Computed values

tetragonal TiMgSrO4 in No. 99 was studied in DFT-r2SCAN, where its formation energy equals -3.21 eV/atom. Within DD-r2SCANH with spin-orbit coupling, CsMg4P3 in P4/mmm is found to have an excess of the least direct gap over the band gap by DD-r2SCANH of 0.06 eV. monoclinic Mn2O4H in No. 10 was studied in r2SCAN+U, where its formation energy equals -1.74 eV/atom. Within optB86b-vdW, rhombohedral PdLi4Br2 in No. 166 is found to have a formation energy of -0.90 eV/atom. monoclinic Sr2MnP3O11 in No. 14 was studied in r2SCAN+U (remark: the magnetic order is undecided), where its largest atomic moment equals 3.38 μB and its magnetisation equals 0.22 T. Within DFT-r2SCAN, hexagonal SnRbIO6 in No. 182 is found to have a volume of 17.1 Å³/atom. Within rev-vdW-DF2, rhombohedral SrGe2Br6 in No. 146 is found to have a net magnetic moment of 0.00 μB/atom. Within DFT-r2SCAN, CuPt-type AlInP2 is found to have a formation energy of -0.53 eV/atom. orthorhombic PdCuO2 in No. 47 was studied in DFT-r2SCAN, where its formation energy equals -0.66 eV/atom. Within r2SCAN+U+rVV10 fit to orders, trigonal InFeZnO4 in No. 156 (transition: Néel) is found to have a Curie-Weiss temperature by the fit to orders of -1238 K. orthorhombic CuErBaSe3 in No. 63 was studied in HSEsol (remark: 4f moments left out), where its net magnetic moment equals 0.00 μB/atom. monoclinic MoO3H2 in No. 9 was studied in r2SCAN+D4, where its net magnetic moment equals 0.00 μB/atom.